Formula, Space group, Theory, Enthalpy of formation [eV atom⁻¹]
Ca-La-Ag-Au compound CaLa2Ag5Au, "Amm2, orthorhombic", PET-OMat-S (machine-learned potential), -0.39